Calculated properties

We ran GFN1-xTB (tight binding) on Ga<sub>3</sub>AlN<sub>4</sub> in P-43m, No. 215 (-0.8% axial strain in the [001] direction) and found that its volume is 12.7 Å³/atom. We ran DFT (r2SCAN) on Cu<sub>2</sub>Al<sub>2</sub>SO<sub>3</sub> in Pm, No. 6 (remark: doubtful: the cell and its end members may not have kept one structure) and found that its energy of mixing from CuAlO2 and CuAlS2 in the R-3m structure is 194.3 meV/atom. When Na<sub>3</sub>LaO<sub>3</sub> in Pm-3m, No. 221 is calculated with DFT-PBEsol, the lowest optical phonon at the zone centre (negative if imaginary) is 126.2 cm⁻¹, the mean lattice thermal conductivity at 300 K is 6.342 W/(m K) and the mean lattice thermal conductivity at 300 K with a single isotope of each element is 6.345 W/(m K). We ran mBEEF on SrGaN in P4/nmm, No. 129 and found that its volume is 19.2 Å³/atom. We ran TASK on In<sub>2</sub>AsN in P4/mmm, No. 123 (external pressure of 2 GPa) and found that its density of states within about 0.2 eV of the Fermi level is 0.376 states/eV per atom and its mean Fermi velocity is 5.031 10⁵ m/s. We ran DFT (r2SCAN) on ZrVC in P2<sub>1</sub>/m, No. 11 and found that its density of states within about 0.2 eV of the Fermi level is 0.784 states/eV per atom, its Drude plasma energy (mean over directions) is 3.040 eV and its resistivity times mean free path, ρλ (mean over directions) is 14.57 10⁻¹⁶ Ω m². We ran BEEF-vdW on Ba2ZrPdO6 in Fm-3m and found that its volume is 14.2 Å³/atom. We ran r2SCAN+D3(BJ) on AuCOBr in Pmn2<sub>1</sub>, No. 31 (in the CuCOBr lattice) and found that its calculated band gap is 2.70 eV.